According to r2SCAN+rVV10, an adsorbed Re monomer on clean α-Al2O3(0001) has a distance to the nearest O atom (at the easiest hop's saddle) of 2.38 Å, a height above the clean surface's outermost atom (at the easiest hop's saddle) of 1.97 Å, a Bader charge (at the easiest hop's saddle) of 0.03 e and a magnitude of its Hirshfeld spin moment (at the easiest hop's saddle) of 4.77 μB.